| formula | case | method | remark | result |
|---|---|---|---|---|
| thermal ALD of Ir on Ir(111) from IrCp(CO)2, then chd | doses: 10 Pa for 2 s then 100 Pa for 10 s, with 5 s purges, chd: 1,3-cyclohexadiene | a mean-field microkinetic model on optB88-vdW//rev-vdW-DF2 (worse than guessing on published processes) | this model missed its lab check; the precursor already loosens a ligand as it lands; the model has no sink for the precursor's carbon, so any that stays limits growth; no growth of Ir, with solid C favoured; that may be false, as this functional puts deposition too far uphill | net Ir growth per cycle (100 °C) 0.00 atoms/nm²; net Ir growth per cycle (200 °C) 0.00 atoms/nm²; net Ir growth per cycle (300 °C) 0.00 atoms/nm²; net Ir growth per cycle (400 °C) 0.00 atoms/nm² |
| thermal ALD of IrSi on Si-terminated IrSi(011) (axes b < a < c) from Ir(acac)(CO)2, then SiCl4, then H2 | doses: 10 Pa for 2 s then 100 Pa for 10 s then 100 Pa for 10 s, with 5 s purges, acac: acetylacetonate | a mean-field microkinetic model on RPBE//rev-vdW-DF2 (worse than guessing on published processes) | this model missed its lab check; growth from the precursor alone may be false; the precursor already loosens a ligand as it lands; the model has no sink for the precursor's carbon, so any that stays limits growth; saturation is unsure, as dense layers rebuild the surface; self-limited growth, off the film's composition | net Ir growth per cycle (300 °C) 1.6 atoms/nm²; net Si growth per cycle (300 °C) 0.00 atoms/nm²; net Ir growth per cycle (400 °C) 5.3 atoms/nm²; net Si growth per cycle (400 °C) 0.00 atoms/nm² |